BaPdGe2 in R-3m, neutral Pd vacancy, 52-atom cell by r2SCAN+SOC -> density of states within about 0.4 eV of the Fermi level 0.316 states/eV per atom